DFT results

iridium thermal ALD on the Ir(111) surface by alternating IrH(PF3)4 and H2O2 pulses, doses: 10 Pa for 2 s then 100 Pa for 10 s, with 5 s purges | a mean-field microkinetic model on rev-vdW-DF2 (worse than guessing on published processes) (remark: this model missed its lab check; self-limited growth; not yet steady) | net Ir growth per cycle (200 °C): 2.8 atoms/nm²